PET-MAD-S 1.6 (machine-learned potential) gives Hf3Nb5C5N3 (space group Amm2) a Debye temperature (elastic) of 568.5 K.
PBE0@PBE gives the (0001) surface plane of alpha-quartz germanium dioxide (film thickness 7.6 Å) a CBM depth below vacuum of 4.67 eV.
PBE predicts that the (001) surface of HfGeO4 (space group I41/a) (5.3 Å film) has a mean nearest-neighbour distance of 1.847 angstrom, a slab thickness between the outermost nuclei of 4.391 angstrom and a minimum atomic pair distance r_min of 1.801 angstrom.
WC gives MgZn2Si3N6 (space group P31m) (remark: doubtful) a directionally averaged hole effective mass (harmonic mean) of 0.743 m_e.
r2SCAN gives a neutral silicon monovacancy in A15 trimolybdenum silicide (space group Pm-3n) (Si-rich environment, 32 atoms per supercell) an energy of formation of 3.57 eV.
LDA predicts that the (11-20) surface plane of CdGeO3 (cadmium metagermanate) (space group R-3c) (film thickness 7.9 Å) has a CBM depth below vacuum of 5.80 eV.
CHGNet 0.3.0 (machine-learned potential) predicts that In3GaP4 (space group Cm) has a V/N of 24.5 Å^3/atom.
PBE gives a neutral indium monovacancy in Ta6InSn (space group Pm-3) (supercell of 32 atoms) a density of states within about 0.4 eV of the Fermi energy of 1.142 states/eV per atom.
PBE predicts that In substituting for Pb in PbSiC2 (space group R3m) (under -1% of biaxial strain in the (0001) plane (on the ordered crystal's own axes), 1 in 7) has a unit-cell parameter a of 3.384 angstrom, a c-axis length of 17.08 angstrom, a ⟨d⟩ from the doped site to its 4 NNs of 2.187 angstrom and a relative variation of the volume per atom of 0.083 %.
PBEsol gives CaS (space group R-3m) (under +1.2% of biaxial strain in the (111) plane) a calculated largest Eg near the Fermi energy of 2.255 eV and a calculated energy of the lowest unoccupied state relative to the highest occupied state of 2.255 eV. When unstrained CaS (Fm-3m) is measured, the band gap is 4.4 eV.
LDA gives the (0 0 1) surface plane of cristobalite silica (space group P4_12_12) (film thickness 8.5 Å) a CBM depth below vacuum of 4.47 eV. Experiment gives SiO2 (phase not stated) an electron affinity of 0.9 eV.
PBE predicts that a neutral Al vacancy in LuYAl2O6 (space group Imm2) (40-atom cell, from the pure elements) has an energy of formation of 11.95 eV.
r2SCAN gives neutral antisite phosphorus on the arsenic sublattice (next to 4 In) in In4GaP3As2 (space group Cm) (supercell of 30 atoms) a calculated largest Eg near the Fermi energy of 0.313 eV and a calculated energy of the lowest unoccupied state relative to the highest occupied state of 0.313 eV.
r²SCAN+D3(BJ) gives a sheet of CdCl2 (space group R-3m) (1 layer) a formation energy of -1.33 eV/atom.
PBEsol gives Zr2Sc2InGa (space group P-6m2) (remark: doubtful) a density of states within about 0.4 eV of the Fermi energy of 1.347 states/eV per atom.
r2SCAN predicts that a sheet of TiS2 (space group P-3m1) (4 layers) has an E_vac − EF of 5.93 eV.